Q: What does hybrid DFT (HSE06) give for NaY(IO3)4 (Cc)?
A: The computed electronic band gap of a single layer is 4.71 eV.